{"formula": "Hf2Ti4In2C", "sg": "I4/mmm", "xc": "PET-OMAD-S (machine-learned potential)", "remark": "doubtful: it relaxed to a cell whose proportions differ from the given one's by over 8%", "volume per atom [Å³/atom]": 17.1}
{"formula": "VOF₂", "sg": "Imm2", "case": "free-standing 2D crystal, 2-layer-thick film", "xc": "HSE06+D3", "calculated E_gap [eV]": 3.69}
{"formula": "Mn₁₃Si₃", "sg": "Pm3̄m", "case": "Fe_Mn (site 2 of 4), 1 out of 26", "xc": "r2SCAN meta-GGA", "remark": "doubtful", "average DOS within approximately ±0.4 eV of the Fermi level [states/eV per atom]": 0.623, "DOS spin polarization near EF [%]": 89.33, "total magnetic moment per cell [μ_B]": 15, "largest on-site spin moment [μ_B]": 3.613}
{"formula": "TaRuPtPd", "sg": "Pmmm", "case": "neutral Ru-on-Ta antisite, 32-atom cell, from the pure elements", "xc": "r2SCAN meta-GGA", "formation enthalpy [eV]": 3.57}
{"formula": "TiW₂AgAl₅", "sg": "Fmm2", "xc": "DFT (PBEsol)", "cell length a [angstrom]": 4.633, "b [angstrom]": 13.48, "c lattice constant [angstrom]": 8.869, "crystallographic density Dx [g/cm³]": 7.891, "average nearest-neighbor distance ⟨dNN⟩ [angstrom]": 2.624, "min. internuclear distance [angstrom]": 2.606}
{"formula": "Co3PtNi2", "sg": "I41/amd", "case": "(001) surface, 15.8 Å film", "xc": "SOGGA", "remark": "doubtful: it includes the strain energy of another functional's geometry", "γ_surf [J/m2]": 2.99}
{"formula": "SrCa₃Cu₄", "sg": "P3m1", "case": "Ag_Cu (site 2 of 4), 1 out of 16", "xc": "DFT (PBEsol)", "energy of substitution [eV]": -0.09}
{"formula": "TaV2N", "sg": "C2/m", "case": "(010) surface, 4.4 Å film", "xc": "TM", "average DOS within approximately ±0.2 eV of the Fermi level [states/eV per atom]": 1.030}